Computed values

- bare Mo(110), C atom (bonded to 3 H and Pt) of intact adsorbed Pt(MeCp)Me3, coverage 0.89 per nm²: r²SCAN on r²SCAN+rVV10 geometries (remark: partly dissociated, with a bond stretched by over 18%) Bader effective charge of carbon in the ground state -0.18 e, ΔN_Bader of the adsorbate (core-hole state minus ground state, overestimates charge transfer) 0.63
- hydroxylated monoclinic HfO2(-111), with 2.3 terminal OH and 2.3 bridging OH per nm², C atom (in C5H12CuSi; bonded to 2 H, C and Cu) of the adsorbed product of the step O-H* + Cu(hfac)(vtms) → O-Cu(vtms)* + Hhfac (vtms = vinyltrimethylsilane), coverage 0.76 per nm²: r²SCAN on r²SCAN+rVV10 geometries (remark: the product may have lower forms) Bader effective charge of carbon in the ground state -0.23 e, C Bader charge (core-hole state, incl. hole charge) -1.18 e, ΔN_Bader of the adsorbate (core-hole state minus ground state, overestimates charge transfer) 0.22